{"formula": "ZrTa2NbN4", "sg": "P4mm", "case": "(110) surface, 4.4 Å film", "xc": "PET-MAD-S 1.6 (machine-learned potential)", "E_surf [J m⁻²]": 1.11}
{"formula": "Al6Cu2AgNi", "sg": "P3m1", "xc": "r2SCAN+rVV10", "theoretical band gap [eV]": 0.00}
{"formula": "CdBe4Te5", "sg": "I-4m2", "case": "(100) surface plane, d_slab = 4.1 Å", "xc": "DFT-r2SCAN", "theoretical band gap [eV]": 2.35}
{"formula": "L21 InAg2Er", "case": "(110) surface plane, d_slab = 7.3 Å", "xc": "PET-OMat-S (machine-learned potential)", "E_surf [J m⁻²]": 0.91}
{"formula": "Zn2AgPt2", "sg": "P4/mbm", "case": "(100) surface plane, d_slab = 3.7 Å", "xc": "DFT-PBEsol", "E_vac − EF [eV]": 4.96}
{"formula": "In3SbSe2", "sg": "I4/mmm", "case": "neutral In_Sb, 30 atoms/cell", "xc": "AM05", "electronic density of states near the Fermi level (within about 0.4 eV) [states/eV per atom]": 0.328}
{"formula": "InPd2Pu2", "sg": "P4/mbm", "xc": "DFT (LDA)", "remark": "not the ground state", "volume [A^3/atom]": 20.8}
{"formula": "α-NiMoO4", "sg": "C2/m", "case": "Be substituting for Ni (site 1 of 2), 1 in 4", "xc": "DFT-r2SCAN", "substitution energy E_sub [eV]": -2.53}
{"formula": "Sn3Nb2S10", "sg": "C2/m", "xc": "r2SCAN+D3(BJ)", "volume [A^3/atom]": 22.4}
{"formula": "SnSi3", "sg": "Cm", "case": "neutral Cu_i, 40 atoms/cell", "xc": "DFT-HSE06", "theoretical widest DOS gap near the Fermi level EF [eV]": 0.550, "theoretical E_LUMO − E_HOMO [eV]": 0.000}
{"formula": "CsGeBrI2", "sg": "P1", "case": "neutral I_Ge, 30 atoms/cell", "xc": "B3PW91", "remark": "doubtful", "total magnetization of the cell [Bohr magnetons]": 1}
{"formula": "In2Se", "case": "(001) surface slab, ≈9 Å thick, In → Tl substitution at the outermost In sites", "xc": "DFT-r2SCAN", "electronic density of states near the Fermi level (within about 0.2 eV) [states/eV per atom]": 0.203}